Calculated properties

Crystal; Symmetry; Case; Theory; Remark; Result
hafnium(III) nitride (HfN); #225; lithium on the hafnium site; r2SCAN; not checked against measurements; defect formation energy of dissolved Li, chemical potentials fixed by bulk Li and bulk Hf 0.05 eV
SiH3 adsorbed on Rh(111) precovered with 1.9 acac per nm²; -; 1.57 nm² cell, acac: acetylacetonate; optB88-vdW//rev-vdW-DF2; "the same calculation in rev-vdW-DF2 missed its lab check on clean surfaces; an adsorbed state may be short-lived"; formation energy ΔEf with respect to gaseous SiH4 and H2 -1.69 eV
gas-phase dissociative ionization e⁻ + GeF(dmamp) → Ge(dmamp) + F⁺ + 2 e⁻; -; dmamp: 1-dimethylamino-2-methyl-2-propoxo; PBE0-D3(BJ)//ωB97X-D3(BJ); not checked against measurements; thermochemical reaction threshold ΔE(0 K) 22.97 eV
the gas-phase reaction Sc(OtBu)3 + NH3 → Sc(NH2)(OtBu)2 + tBuOH; -; -; PBE0-D3(BJ); not checked against measurements; "ΔH_298K for the reaction 74.8 kJ/mol; entropy of reaction, ΔS_rxn (T = 298 K, P = 1 bar) 19 J/(mol K)"
amorphous In-Ga-Zn-O (In:Ga:Zn = 4:2:3); -; "O atom (bonded to 2 Ga and 2 Zn; 2.71 Å from the defect) at an O vacancy holding one H (charge -1; as H on metal; the missing O was bonded to 2 In and 2 Zn; nearest metals In at 2.1 Å, Zn at 2.2 Å, Zn at 2.3 Å, In at 2.4 Å and In at 2.8 Å)"; LAK on r2SCAN geometries; "such values missed their lab check; a learned potential made the glass; it may ionize in a larger cell; metals trap two of the electrons, and in HSE06 such forms are almost never as stable as charge +1"; ¹⁷O NMR quadrupolar coupling parameter C_Q -2.90 MHz
HI adsorbed on Ru(0001) precovered with 11.8 O per nm²; -; 1.02 nm² cell; r2SCAN+rVV10//rev-vdW-DF2; "the same calculation in rev-vdW-DF2 missed its lab check on clean surfaces; an adsorbed state may be short-lived"; ΔΔE_ads vs. clean surface (positive = weaker binding) 0.18 eV
a-SiO2 (4.1 OH/nm²); -; "reaction O-[C5H13O2Si]* + Hf(NMe2)4 → O-Hf(NMe2)3* + [C5H13O2Si]NMe2 (Hf(NMe2)4 = tetrakis(dimethylamido)hafnium) at a full inhibitor layer of trimethoxy(propyl)silane (bound by Si(nPr)(OMe)3 + H* → SiC5H13O2* + CH4O; 2.8 per nm²), cell footprint 1.45 nm²"; HSE06-D3(BJ)//r2SCAN+rVV10; "not checked against measurements; one patch of a glass that a learned potential made; the slab has a lower form"; "energy of the transition state with respect to the separated reactants 2.30 eV; energy barrier with respect to the adsorbed state 3.02 eV; reaction energy with the products still adsorbed, referenced to the separated reactants 1.11 eV; overall reaction energy, separated reactants to separated products 0.16 eV"
amorphous TiO2; -; reaction Ti-O + HF → Ti-F + H-O of one molecule with one Ti-O bond, lowest found in a search over such bonds; r2SCAN+rVV10; "this method missed its lab check on reaction energies; a learned potential made the glass; the search is unsure in glasses with a metal; the attacked bond doesn't fully break"; ΔE_rxn (vs. free molecule + empty glass, negative = favourable) -1.33 eV
polar orthorhombic (Pca21) Hf0.5Zr0.5O2 with Y on 12.5% of the cation sites and compensating vacancies on 3.12% of the O sites; -; (111) film at 0% biaxial strain, one quasi-random Hf14Zr14Y4O62 cell; r2SCAN+rVV10; -; "⟨Z*⟩ of Y 3.95 e; ⟨Z*⟩ of Hf 5.16 e; ⟨Z*⟩ of Zr 5.27 e; ⟨Z*⟩ of O -2.61 e"
gaseous TaF4(OiPr); -; name: tetrafluoro(isopropoxo)tantalum; r2SCAN-D4//ωB97X-D3(BJ); not checked against measurements; "vertical IP 11.30 eV; AIE 9.89 eV; adiabatic EA 0.69 eV; vertical detachment energy of the anion 1.91 eV"
the gas-phase dissociative ionization e⁻ + HCOCl → ClCO⁺ + H + 2 e⁻; -; -; r2SCAN-D4//ωB97X-D3(BJ); not checked against measurements; thermochemical reaction threshold ΔE(0 K) 12.20 eV
conversion of adsorbed NH2 and adsorbed oxygen into adsorbed NH and adsorbed OH on Co/Si-terminated CoSi2(110); -; -; r2SCAN+rVV10//rev-vdW-DF2; not checked against measurements; reaction energy relative to isolated adsorbed species, without coadsorbate interactions 0.70 eV
free-standing fluorite (Fm-3m) CeO2(100) slab with 6 cation layers; -; H2O coverage of 2 per 29 Å² on each side; one-shot HSE06 on r2SCAN+rVV10 orbitals and geometries; "this method missed its lab check; sensitive to the arrangement of H; the k-mesh can miss a band edge"; E_vac − E_VBM(bulk) averaged over both surfaces 6.85 eV
diamond cubic elemental silicon; #227; indium substitutional complexed with a boron substitutional, μ_tot(q = -1) = 1 μB, μ_tot(q = -2) = 0 μB; DD-r2SCAN; the pair isn't bound at some charges; "configuration coordinate displacement ΔQ for the -1/-2 transition 1.39 amu^½ Å; maximum displacement of any atom between the q = -1 and q = -2 geometries 0.09 Å"
layered hexagonal GaN co-doped with 2.08 cat% Li and 4.17 cat% Zr, held flat; -; no applied stress, one SQS realization with cell contents Ga45Zr2LiN48; HSE06 on r2SCAN+rVV10 geometries; not checked against measurements; "valence band top measured from that of the wurtzite phase, using anion alignment 0.18 eV; conduction band edge position relative to the wurtzite conduction band edge, aligned at the anions -0.01 eV"
gas-phase electron–CH3 collision process yielding the CH2⁺ fragment ion, a neutral H atom and 2 free electrons; -; -; CCSD(T)//ωB97X-D3(BJ); not checked against measurements; thermochemical reaction threshold ΔE(0 K) 15.04 eV
C impurity in a Σ7 [-111](321) symmetric tilt boundary of BCC W; -; interstitial solute, areal density 2.66 nm⁻²; PBEsol with spin–orbit coupling + Landauer transport; "the same calculation in r2SCAN missed its lab check on pure metals' clean boundaries; may not be converged"; "RA_doped − RA_clean 0.25 fΩ m²; RA 1.53 fΩ m²; mean electron reflection probability 54.3 %; Landauer G/A 0.3546 ×10¹⁵ S/m²"
extra Zn atom in OSG (SiCOH) in which one quarter of the bridges are CH2; -; in charge state 0, mean value across supercells; r2SCAN+rVV10 on r2SCAN geometries; "not checked against measurements; the glass is a bond-switching model"; energy barrier to migrate 10 Å from the most stable site 2.75 eV
wurtzite aluminium nitride; -; tungsten on the aluminum site; r2SCAN; -; "Bader charge of the W atom in charge state +3 2.58 e; Bader charge of the W atom in charge state +2 2.29 e; Bader charge of the W atom in charge state +1 1.95 e; Bader charge of the W atom in charge state -1 1.03 e; Bader charge of the W atom in charge state -2 0.64 e"
yttrium and fluorine co-doped monoclinic Hf0.5Zr0.5O2 (P21/c) with cation-site and anion-site dopant fractions of 6.25% and 3.12% respectively; -; no applied stress, one SQS realization with cell contents Hf15Zr15Y2O62F2; LDA; -; "orientationally averaged static dielectric constant, clamped cell 18.0; smallest principal component of the clamped static dielectric tensor 15.1; intermediate principal value of the clamped static dielectric tensor 18.6; highest principal static k value at fixed strain 20.3"
amorphous InGaZnO4 quenched at 3 K/ps; -; "O atom (neighbours Ga at 1.82 Å (which has 4 O), Zn at 2.04 Å (4 O), In at 2.15 Å (5 O); 4.0 Å from the defect) at an O vacancy (charge 0; the missing O was bonded to 2 In and 1 Zn; nearest metals Zn at 1.6 Å, In at 1.9 Å, In at 1.9 Å, Ga at 3.3 Å and Zn at 3.6 Å)"; r2SCAN; "such values missed their lab check; a learned potential made the glass"; "¹⁷O NMR quadrupolar coupling parameter C_Q 3.73 MHz; asymmetry ηQ of the quadrupole coupling tensor 0.60"
Si(GeH3)F2-H + OH⁻ (aqueous Si-H cleavage, SiGe cluster model); -; associative attack at 1 molar etchant, with 3 more water molecules included explicitly; PBE0-D3(BJ)/SMD//B3LYP-D4; "this method missed its lab check; in ωB97M-V/SMD it lies below a neighboring minimum, so is no barrier from that side"; free energy at 25 °C of the third activated complex (2 hydrogen transfers) with the separated reactants taken as zero 7.2 kJ/mol
loss of one Br atom from adsorbed SiBr2I2 to the surface, forming SiBrI2* and Br*, on Si-terminated Mo3Si(110); -; -; optB88-vdW//rev-vdW-DF2; "the same calculation in rev-vdW-DF2 missed its lab check; no saddle, and the path may rise further"; "peak energy of the proposed reaction pathway with respect to the adsorbed reactant 0.22 eV; apparent activation energy along the proposed path, relative to the reactant in the gas phase -2.13 eV"
O vacancy with one H inside, in amorphous GaZnO (cation ratio Ga:Zn = 1:1); -; defect charge -1, H bridging two Zn at 1.65 and 1.70 Å, H to nearest O 2.54 Å; r2SCAN; "a learned potential made the glass; this method's wavenumbers just missed their lab check"; "ω_max of H (harmonic) 1594 cm^-1; H Bader charge -0.43 e"